BaSrTiS4 (P21/m) by r²SCAN+rVV10 => nearest neighbours (Ti–S) 2.23 Å, nearest neighbours (Sr–S) 3.02 Å, nearest neighbours (Ba–S) 3.15 Å
9R-CsNiF₃ by r²SCAN+U and HSE06 => electronic permittivity 2.41, ionic permittivity 3.57, refractive index 1.55, birefringence 0.018, reflectance below the gap 0.047, electronic polarisability 6.19 Å³ per formula unit; vs lab value: CsNiF3 (P63/mmc): refractive index = 1.5102 (at 589 nm, greatest principal value)